Calculations on the O–O complex (O_i–O_i) in cubic Y2O3 (most stable geometry for each charge state) with r2SCAN (remark: the pair may not be bound; not checked against measurements) yield a V_rel (q = +2, EF = VBM) of 18.4 Å³ and a charge-state +2 relaxation volume, Fermi level pinned to the conduction band edge of 27.1 Å³.
Calculations on ZrO2 (polar orthorhombic Pca2₁) doped with Be on 6.25% of the cation sublattice and charge-balanced by vacancies on 3.12% of O sites (at zero stress, single quasirandom Zr30Be2O62 supercell without domain walls, tensor axes: 1 long axis, 3 along P (P = 0 in fluorite)) with HSE06 (remark: not checked against measurements) yield an e33 of -0.78 C m⁻², an e31 of -1.49 C m⁻², an e32 of -1.23 C m⁻², an e15 of -0.23 C m⁻² and an e24 of 0.51 C m⁻².
With B3LYP-D4/C-PCM, we obtain for the transition state of the second step of aqueous silicon–nitrogen bond cleavage by H3PO4 in the silicon nitride model compound Si(OH)3–NH2 (4 further explicit waters, etchant at 1 mol/L, associative path; at this point: Si-N breaks) an internuclear distance of the scissile Si–N bond to the leaving group of 2.659 Å and a magnitude of the imaginary wavenumber of 92 1/cm.
Calculations on OH adsorbed on fluorinated anatase TiO2(101), with 5.2 terminal F and 5.2 bridging F per nm² (intact molecule, surface coverage 0.86 nm^-2) with rev-vdW-DF2//r2SCAN+rVV10 (remark: not checked against measurements) yield a binding energy to the surface (negative if bound) of -0.36 eV.